Simulation summary

TiSi (Cmmm), neutral missing silicon atom (v_Si), 32-atom supercell at +0.8% (010) epitaxial strain
functional: PBEsol
mean outward shift of the defect site's first shell of neighbours: -0.016 Å
largest shift of a host atom: 0.059 Å